DFT results

HSE06 ΔSCF on r2SCAN+rVV10 geometries run on (OH + H)/Si(100)-(2×1) (one pair per dimer, all OH on one side of the row), O atom (in Cl2MoO2; bonded to Mo) of reacted MoO2Cl2 (inserted into a surface Si-Si bond), θ = 0.85 nm⁻² (remark: not checked against measurements; other products may be lower; less sure, as electrons probably drifted into a level that the hole pulls down) finished: core-level O 1s binding-energy shift (relative to O bonded to Mo in gaseous MoO2Cl2) = -2.84 eV
optB88-vdW//r2SCAN+rVV10 run on clean Ru(0001), reaction Hf(NMe2)4 → Hf(NMe2)3* + NMe2* (Hf(NMe2)4 = tetrakis(dimethylamido)hafnium) at a full inhibitor layer of thiophene (bound by thiophene → C4H4S*; 2.5 per nm²), 1.57 nm² surface unit cell (remark: not checked against measurements) finished: reaction energy (from the separated reactants to the adsorbed products) = -0.23 eV